Simulation summary

Q: What does rev-vdW-DF2 give for trigonal NbSnS2Se2 [P3m1, No. 156] (+1.6% (0001) biaxial strain)?
A: The calculated band gap E_g is 0.00 eV.

Q: What does PBEsol give for tetragonal WRu2Co [P4/mmm, No. 123]?
A: The stiffness matrix element C13 is 266.1 GPa, the stiffness matrix element C33 is 470.5 GPa, the stiffness matrix element C44 is 234.7 GPa, the free-carrier plasma energy averaged over all directions is 5.874 eV, the ω_p (basal plane) is 6.015 eV and the intraband plasma frequency ω_p (E ∥ c) is 5.582 eV.

Task: estimate the r2SCAN result for In2AlP2Sb [P3m1].
Answer: cell volume per atom 26.8 Å^3/atom

Q: What does LDA give for rhombohedral BaAl2ZrO6 [R32, No. 155]?
A: The cell volume per atom is 10.4 Å^3/atom.

Experimentally, unstrained CuBr (cubic, F-43m) has a band gap of 2.94 eV (293 K).
Task: estimate the GFN1-xTB (tight binding) result for zinc-blende copper monobromide (+1% (001) biaxial strain).
Answer: calculated direct gap E_g,dir 2.170 eV

Q: What does MACE-MPA-0 (machine-learned potential) give for trigonal Ni2CoInSb [P3m1, No. 156] (remark: without LO-TO splitting)?
A: The top zone-centre optical mode is 271 cm⁻¹.

Q: What does r²SCAN+rVV10 give for trigonal SnWS2Se2 [P3m1, No. 156]?
A: The DOS near E_F (about ±0.2 eV) is 0.135 states/eV per atom.

Task: estimate the PET-OMat-S (machine-learned potential) result for orthorhombic SrY2CoO5 [Immm, No. 71] (-1.2% (001) biaxial strain).
Answer: cell volume per atom 13.4 Å^3/atom

Task: estimate the CHGNet 0.3.0 (machine-learned potential) result for trigonal GeSi3C3Sn [P3m1, No. 156] (biaxially strained by +1.5% in the (10-10) plane, cell otherwise fixed).
Answer: strain-induced change in total energy 6.013 meV/atom and mean in-plane stress σ_∥ (positive = tensile) 4.709 GPa

Q: What does LDA give for FeCr2Se4 [C2/m] (+3% biaxial strain in the (010) plane)?
A: The cell volume per atom is 15.4 Å^3/atom.

Q: What does PBEsol give for a two-dimensional crystal of vanadyl molybdate (VMoO5) (uniaxial ΔL/L_0 = -2% along the in-plane direction orthogonal to a shortest lattice vector) (remark: doubtful)?
A: The strain-induced change in total energy is 1.073 meV/atom.

Task: estimate the PBE result for 3C-aluminium nitride (biaxially strained by +2% in the (111) plane, cell otherwise fixed).
Answer: average electron effective mass 0.38 m₀

Q: What does PBE give for B2 WMo [Pm-3m]?
A: The cell volume per atom is 16.0 Å^3/atom.

Q: What does revTPSS give for monoclinic CaMn2O4 [C2/c, No. 15]?
A: The average electron effective mass is 1.26 m₀.

Q: What does SevenNet-0 (machine-learned potential) give for rhombohedral InAlO3 [R32, No. 155] (uniaxially strained by +2.25% along [0001])?
A: The strain-induced change in total energy is 3.540 meV/atom and the uniaxial stress (tension positive) is 4.653 GPa.

Q: What does PBEsol+D3 give for monoclinic Mg3Zn5O8 [Pm, No. 6] ([001], [010] shear strain component = +2.25%)?
A: The strain-induced change in total energy is 0.687 meV/atom and the shear stress component is 0.834 GPa.